Calculated properties

We ran r2SCAN ΔSCF on a hydroxyl's O at an O vacancy holding two H (charge +2) in melt-quenched amorphous InGaZnO4 (quench rate 3 K/ps) (remark: a learned potential made the glass; without the cell's charged background, about 0.2 eV higher per unit of positive charge; some sites include a lasting rearrangement of the glass) and found that its O 1s core-level shift (CLS) averaged over 7 sites and referenced to the mean O binding energy in the defect-free film is 1.40 eV, its Eb(O 1s, lowest of 7 sites) − Eb(O 1s, defect-free film mean) is 0.65 eV and its highest of 7 site-resolved oxygen 1s binding-energy shifts, with the oxygen mean in the defect-free film taken as zero is 1.95 eV.